| crystal | space group | functional | calculated smallest direct gap [eV] |
|---|---|---|---|
| monoclinic LiSn2I5 | No. 5 | AM05 | 1.404 |